Computed values

rev-vdW-DF2 run on Ni(iPr-dad) adsorbed on Si-terminated NiSi2(111), iPr-dad: 1,4-diisopropyl-1,4-diazabutadiene finished: closest Ni(ads)–Si(surf) contact = 2.23 Å, shortest bond from adsorbate Ni to surface Ni = 2.58 Å, closest N(ads)–Si(surf) contact = 1.86 Å, longest C-C bond length in the adsorbate = 1.53 Å, max. Ni-N bond length (adsorbate) = 2.09 Å, max. C-N bond length (adsorbate) = 1.50 Å